ZrTaC2 [R-3m], (11-20) surface, 4.8 Å film / GGA-PBE / density of states within about 0.2 eV of the Fermi level: 0.493 states/eV per atom
CoFeO4 [P2/m], 2D sheet, thickness 1 layer / optB88-vdW / density of states within about 0.2 eV of the Fermi level: 0.607 states/eV per atom / spin polarisation near the Fermi level: -87.25 % / largest spin moment on one atom: 2.037 μB